Calculations on a Zn atom (bonded to 5 O; 3.56 Å from the defect) at an O vacancy holding one H (charge +1; as H on metal; the missing O was bonded to 1 In, 1 Ga and 2 Zn; nearest metals Ga at 1.9 Å, Zn at 2.0 Å, Zn at 2.4 Å, In at 2.8 Å and Zn at 3.6 Å) in amorphous multicomponent oxide with In, Ga and Zn cations in a mole ratio of 1:3:6 with HSE06 on r2SCAN geometries (remark: such values missed their lab check; a learned potential made the glass) yield a ⁶⁷Zn quadrupole coupling C_Q (eQV_zz/h) of -14.2 MHz.
With scalar-relativistic r2SCAN, we obtain for a single gas-phase pair of neutral Si and In atoms (lowest electronic state found) an E(next) − E(lowest) for the electron configurations found at R = 0.3 Å of 0.81 eV, an E(next) − E(lowest) for the electron configurations found at R = 0.45 Å of 0.36 eV, an E(next) − E(lowest) for the electron configurations found at R = 0.5 Å of 0.54 eV, an E(next) − E(lowest) for the electron configurations found at R = 0.6 Å of 0.71 eV, an E(next) − E(lowest) for the electron configurations found at R = 0.9 Å of 0.25 eV and an E(next) − E(lowest) for the electron configurations found at R = 1 Å of 0.33 eV.
With r2SCAN-D4//PBE0-D3(BJ), we obtain for the gas-phase reaction Zr(NMe2)3(OtBu) → Zr(NMe2)3 + OtBu (remark: not checked against measurements) a BDE_298 of 467.6 kJ/mol.
Calculations on orthorhombic K4P3 (Cmcm) (r2SCAN structure, axes a < b < c) with LAK (remark: without dispersion, so weakly bound layers or chains may lie too far apart) yield an areal ballistic conductance for transport normal to the (111) plane of 0.161 ×10¹⁵ S/m².
Calculations on the reaction BuSH → SBu* + H* (by S-H scission, opening one of the surface's Si-Si bonds; BuSH = butanethiol) on OH/H-terminated Si(100)-(2×1) (one of each per dimer, all OH on the same side of the dimer row) (1.18 nm² cell) with r2SCAN+rVV10 (remark: not checked against measurements) yield an energy change from isolated reactants to adsorbed products, surface annealed of -0.43 eV.
Calculations on hydrolysis of the Si–N bond in the SiCN cluster model Si(OH)3-N(CH3)2 by H2O in aqueous solution (3 further explicit waters, in pure water, associative path) with ωB97M-V/SMD//B3LYP-D4 (remark: this method missed its lab check; the change with temperature is unreliable; ωB97M-V's Si-N barriers are far below those from measured etch rates) yield a Δ‡G at 80 °C (greatest increase from the reactants or any preceding local minimum) of 59.5 kJ/mol, a decadic logarithm of the Eyring–Polanyi rate per bond in s⁻¹ at 80 °C in neat water of 4.1, a Δ‡G at 160 °C (greatest increase from the reactants or any preceding local minimum) of 75.0 kJ/mol and a decadic logarithm of the Eyring–Polanyi rate per bond in s⁻¹ at 160 °C in neat water of 3.9.
With r2SCAN meta-GGA, we obtain for substitutional Cl on the Al site at the Al3Sc(111)/Ru(0001) coincidence interface (one solute atom per 0.87 nm², matched at 3:13 surface cells, rotated by 16.1°, Ru strained by 2.7% and 2.7%) (remark: not checked against measurements; an idealized interface, with no sites tried inside the Ru; the two sides sheared, so it depends on the coverage) an E_seg,min (from a substitutional site in bulk Al3Sc, negative if bound) of -1.09 eV.
Calculations on the gas-phase dissociative ionization e⁻ + InMe2(SiH3) → InMe2⁺ + SiH3 + 2 e⁻ with PBE0-D3(BJ)//ωB97X-D3(BJ) (remark: not checked against measurements) yield a thermodynamic energy threshold E_thr at 0 K of 8.41 eV.
With harmonic transition-state theory on r2SCAN+rVV10//rev-vdW-DF2, we obtain for the reaction Ru(PhEt)(chd)* → Ru(chd)* + PhEt* on Ru(0001) precovered with 0.6 PhEt per nm² (1.59 nm² cell, PhEt: ethylbenzene, chd: 1,3-cyclohexadiene) (remark: the same calculation in rev-vdW-DF2 missed its lab check on clean surfaces' barriers; DFT didn't follow the whole path; may be too fast, as any rise to the separated fragments isn't counted) a log10 kf(200 °C) in s⁻¹ of 2.6, a log10 kf(300 °C) in s⁻¹ of 4.4 and a log10 kf(400 °C) in s⁻¹ of 5.6.
With r2SCAN with HSE06 band edges, we obtain for a P-for-O substitution (PO) in C-type Y2O3 (remark: this method missed its lab check on levels) a ZPL (h⁺ capture at q = -1) of 3.23 eV, an E_rel (h⁺ capture at q = -1) of 0.94 eV, an average phonon energy for hole capture in charge state -1 of 52 meV, a lower bound to the Huang-Rhys S factor for hole capture at a centre in charge state -1 of 17.9, a classical NMP hole-capture barrier (initial charge state -1) of 1.40 eV and an emission FWHM at 300 K for hole capture in charge state -1 of 0.60 eV.
With harmonic transition-state theory on rev-vdW-DF2, we obtain for the reaction TaF5* + AlI2* → TaF4* + AlFI2* on Al-terminated Al3Ta(110) (remark: this method missed its lab check on barriers) a log10 of the forward reaction rate per site in s⁻¹ at unit coverages and 200 °C of 11.7, a log10 of the forward reaction rate per site in s⁻¹ at unit coverages and 300 °C of 11.9, a log10 of the forward reaction rate per site in s⁻¹ at unit coverages and 400 °C of 12.0 and a 300 °C reverse rate constant per site at unit coverages, log10(k/s⁻¹) of 4.6.
With rev-vdW-DF2, we obtain for an ordered monolayer of the thiol C12H23F3S (R-SH → RS* + ½ H2, R = 12,12,12-trifluorododecyl) on bare Co(0001) substrate (3.17 molecules per nm², 1 per cell) (remark: this kind of calculation missed its lab check; such changes were mostly too negative) a ΔΦ of -0.97 eV.